Simulation summary

orthorhombic Ga7AlP6As2 [Cmm2]
functional: GW (G₀W₀@HSE06)
calculated largest gap near EF: 2.058 eV
calculated HOMO-LUMO gap: 2.058 eV

monoclinic SrBi2O4 [C2/m], Zr(Bi) (site 2 of 2), 1/8 substitution
functional: r2SCAN+D3(BJ)
calculated largest gap near EF: 1.641 eV
calculated HOMO-LUMO gap: 0.893 eV